zinc blende AlP in F-43m (+1% strain applied along the [110] axis) was studied in r²SCAN, where its volumetric mass density equals 2.337 g/cm^3, its avg. NN distance rNN equals 2.370 Å, its minimum first-shell distance around P equals 2.370 Å, its largest P–ligand distance in the first coordination shell equals 2.377 Å and its average lateral strain equals -0.249 %. In experiments on unstrained AlP (F-43m), the density is 2.38 g/cm³ (298 K).
Ti2In2N in R-3m was studied in PET-MAD-S 1.6 (machine-learned potential) (remark: without LO-TO splitting), where its highest optical phonon frequency at Γ equals 536 cm⁻¹.